DFT results

| Compound | Space group | Case | Functional | Remark | Result |
|---|---|---|---|---|---|
| Ag1 Br7 K2 | No. 139 | - | LDA | - | atomic volume 31.9 Å^3/atom |
| NaZnSb (sodium zinc antimonide) | No. 129 | ε_biax = +3% in the (001) plane, all other strains zero | r²SCAN | - | mean NN distance 2.956 Å; shortest bond length from Sb to its first coordination sphere 2.796 Å; d_max from Sb to its first coordination shell 2.796 Å |
| In1 Mg1 Sb1 Sn1 | No. 99 | uniaxial ε_[001] = +1.5%, ε⊥ = 0 | HSE06 | doubtful | DOS near EF (about ±0.2 eV) 0.402 states/eV per atom; avg. Fermi velocity vF 9.480 10⁵ m/s |
| Pt1 Sn1 Y1 | No. 216 | - | HSE06 | without LO-TO splitting | maximum zone-center phonon frequency (no LO-TO splitting) 176 cm⁻¹ |